triclinic HgCd3Zn2S4Se2 (P1, No. 1) by PBEsol+D3(BJ) (remark: doubtful: it includes the strain energy of another functional's geometry) → E_mix (ref. Cd3Hg3S4Se2 and Zn3Cd3S4Se2, both P1) -4.098 meV/atom